Computed values

With transition-state theory on HSE06-D3(BJ)//r²SCAN+rVV10, we obtain for tricarbonyl(trimethylenemethane)ruthenium adsorbed on a full inhibitor layer of pivalic acid (bound by tBuCOOH + OH* → C5H9O2* + H2O; 2.8 per nm²), less one molecule per cell, on a-SiO<sub>2</sub> with a surface OH coverage of 4.1 per nm² (1.45 nm² cell, gas at 10 Pa) (remark: not checked against measurements; one patch of a glass that a learned potential made; the slab has a lower form; with estimated vibrations) a log10 of the equilibrium fractional coverage of the molecular (non-dissociated) precursor state at 250 °C, ignoring its reactions of -7.2.
With transition-state theory on r²SCAN+rVV10, we obtain for Co(CO)3(NO) adsorbed on NH<sub>2</sub>/NH-terminated amorphous Si<sub>3</sub>N<sub>4</sub> (4.3 NH<sub>2</sub>/nm², 4.3 NH/nm²) (1.16 nm² cell, gas at 10 Pa) (remark: not checked against measurements; one patch of a glass that a learned potential made; the reference surface relaxed to a lower form; the slab has a lower form) a log10 of the equilibrium fractional coverage of the molecular (non-dissociated) precursor state at 250 °C, ignoring its reactions of -8.4.